Computed values

CaRh4P3 (No. 123), Fe atom occupying a Rh lattice site, substitution level 1/16
functional: HSE06
ΔE_sub: 2.04 eV